First-principles data

Within rev-vdW-DF2, AlCpI adsorbed on Al-terminated Al3Ti(110) is found to have a shortest interfacial Al–Ti bond, adsorbate Al to surface Ti of 2.58 angstrom, a shortest Al(adsorbate)–Al(surface) bond length of 2.87 angstrom, a shortest interfacial I–Al bond, adsorbate I to surface Al of 2.81 angstrom, a longest Al-C bond length in the adsorbate of 2.51 angstrom, a largest C-C bond length inside the adsorbate of 1.45 angstrom and an aluminum–iodine bond length in the adsorbate of 2.83 angstrom.